Simulation summary

Q: What does OFR2 give for Ta3W4Ru (Pmm2)?
A: The DOS near E_F (about ±0.2 eV) is 0.715 states/eV per atom.